Simulation summary

NaFeO2 (R-3m), no spin; LDA; relative energy vs. the run started from ferromagnetic order: 157.9 meV per Fe atom
rhombohedral ordered Ga0.5Al0.5 (No. 166), -3% biaxial strain in the (10-10) plane; PBE; mean atomic volume: 17.4 Å^3/atom
HfNb (R-3m); PBEsol; calculated density: 11.45 g cm⁻³; mean nearest-neighbour distance: 3.020 Å; lattice parameter a: 3.041 Å; c lattice constant: 14.74 Å; closest interatomic contact involving niobium: 3.020 Å
monoclinic ordered MnS0.5Se0.5 (No. 12); PBEsol; calculated bandgap: 0.25 eV